Computed values

Compound; Space group; System; Theory; Result
Ba2Li; No. 140; -; DFT-r2SCAN; "DOS within ~0.2 eV of E_F 1.546 states/eV per atom; free-carrier plasma energy averaged over all directions 2.326 eV; intraband plasma energy for polarisation parallel to the basal plane 2.369 eV; bare c-axis plasma frequency ω_p,c 2.239 eV; mean ρ_0 × λ over crystal directions 26.11 10⁻¹⁶ Ω m²; basal-plane ρλ 26.01 10⁻¹⁶ Ω m²"
AgSn4; No. 68; -; DFT-HSE06; DOS within ~0.2 eV of E_F 0.423 states/eV per atom
Fe2CrCSn; No. 123; -; DFT-r2SCAN; "DOS within ~0.2 eV of E_F 0.645 states/eV per atom; spin polarization near the Fermi level -23.87 %; maximum local spin moment 2.217 μ_B"
Ni2AgCuIn2; P3m1; -1% biaxial strain in the (11-20) plane; EV93; DOS within ~0.2 eV of E_F 0.471 states/eV per atom
ordered YP0.5Sb0.5; No. 123; -; DFT-PBEsol; DOS within ~0.2 eV of E_F 0.112 states/eV per atom
cubic Nb3Sn; -; under uniaxial strain of -1% in the [111] direction; v2-sregTM; DOS within ~0.2 eV of E_F 1.439 states/eV per atom
NbAg4; No. 87; under biaxial strain of -3% in the (001) plane; DFT-r2SCAN; "DOS within ~0.2 eV of E_F 0.755 states/eV per atom; E_strained − E_unstrained 11.90 meV per atom; average of the two in-plane principal stresses (tension taken as positive) -4.460 GPa"
AgNiGaAl; P4mm; -; SCAN; "DOS within ~0.2 eV of E_F 0.249 states/eV per atom; average band velocity magnitude at E_F 8.905 10⁵ m/s"
beta-W; -; uniaxial strain ∥ [110]: +1%, transverse dimensions constant; HSEsol+SOC; "DOS within ~0.2 eV of E_F 0.262 states/eV per atom; E_strained − E_unstrained 2.601 meV per atom; uniaxial stress (tension positive) 5.125 GPa"
SrLaAg2Bi2; P-3m1; -; DFT (LDA); DOS within ~0.2 eV of E_F 0.428 states/eV per atom
Ca2N2S; No. 15; under uniaxial strain of +0.8% in the [010] direction; TASK; DOS within ~0.2 eV of E_F 0.472 states/eV per atom
LiAg2Si; No. 225; same cell size and shape as LiCu2Si; r2SCAN-L; "DOS within ~0.2 eV of E_F 0.197 states/eV per atom; average band velocity magnitude at E_F 12.20 10⁵ m/s"